{"formula": "single adatom of Ru at a step of type A (square microfacet) on Ru(0001), its edge row having Si in every third site", "xc": "transition-state theory on r2SCAN+rVV10 with PBEsol's prefactor", "remark": "this method missed its lab check on barriers; functionals disagree on its spin; the slab's magnetism may be an artefact; the added element's arrangement is assumed", "downhill hop rate across the step edge, per path, 25 °C [s⁻¹]": 0.27, "downhill hop rate across the step edge, per path, 100 °C [s⁻¹]": 110, "downhill hop rate across the step edge, per path, 250 °C [s⁻¹]": 100000, "downhill hop rate across the step edge, per path, 400 °C [s⁻¹]": 4.7e+06}
{"formula": "Zn/Ir(100), single adatom at a close-packed step", "xc": "transition-state theory on RPBE with r2SCAN+rVV10's prefactor", "remark": "the same calculation in r2SCAN+rVV10 missed its lab check on barriers", "downhill hop rate across the step edge, per path, 25 °C [s⁻¹]": 1.8, "downhill hop rate across the step edge, per path, 100 °C [s⁻¹]": 570, "downhill hop rate across the step edge, per path, 250 °C [s⁻¹]": 400000, "downhill hop rate across the step edge, per path, 400 °C [s⁻¹]": 1.5e+07}
{"formula": "isolated Ag(ads) at step B (triangular microfacet) of Au(111)", "xc": "transition-state theory on PBEsol with r2SCAN+rVV10's prefactor", "remark": "the same calculation in r2SCAN+rVV10 missed its lab check on barriers", "downhill hop rate across the step edge, per path, 25 °C [s⁻¹]": 5.2e+06, "downhill hop rate across the step edge, per path, 100 °C [s⁻¹]": 6.6e+07, "downhill hop rate across the step edge, per path, 250 °C [s⁻¹]": 1.2e+09, "downhill hop rate across the step edge, per path, 400 °C [s⁻¹]": 6e+09}
{"formula": "Cr monomer at an A step (square microfacet) on Al(111)", "xc": "transition-state theory on r2SCAN+rVV10", "remark": "this method missed its lab check on barriers", "downhill hop rate across the step edge, per path, 25 °C [s⁻¹]": 1.9e+06, "downhill hop rate across the step edge, per path, 100 °C [s⁻¹]": 3.2e+07, "downhill hop rate across the step edge, per path, 250 °C [s⁻¹]": 8.1e+08, "downhill hop rate across the step edge, per path, 400 °C [s⁻¹]": 4.8e+09}